{"compound": "Mg2Bi2S4IBr", "space_group": "Cm, No. 8", "method": "MS-B86bl", "volume [Å³/atom]": 25.9}
{"compound": "Y2CoPtC", "space_group": "P4/mmm, No. 123", "method": "DFT-HSE06", "density of states within about 0.2 eV of the Fermi level [states/eV per atom]": 0.349}
{"compound": "TiS2", "space_group": "Pbcn", "method": "MGGAC", "computed smallest direct gap [eV]": 0.913}
{"compound": "ZrTiVO", "space_group": "Immm, No. 71", "method": "DFT-HSE06", "formation energy [eV/atom]": -1.31}